Computed values

Task: estimate the r²SCAN+rVV10 result for a ferroelectric Pca2_1 Hf0.5Zr0.5O2(001) film sandwiched between Ti-terminated TiN(111) electrodes under short-circuit conditions (8 cation planes thick, ordered alloy, rock-salt TiN strained to fit the film, abrupt single-domain model, polarization counted from cubic fluorite, with 1 O added for each outermost cation at its top interface, polarized toward the top interface, at the interface that the polarization points toward) (remark: not checked against measurements; the film reconstructed here).
Answer: N_contacts/A for O(film)–Ti(electrode) 30.3 per nm², shortest O(film)–Ti(electrode) distance 1.92 Å, interatomic distance averaged over O(film)···Ti(electrode) contacts 2.12 Å, N_contacts/A for Zr(film)–Ti(electrode) 13.9 per nm², shortest Zr(film)–Ti(electrode) distance 2.86 Å and interatomic distance averaged over Zr(film)···Ti(electrode) contacts 3.44 Å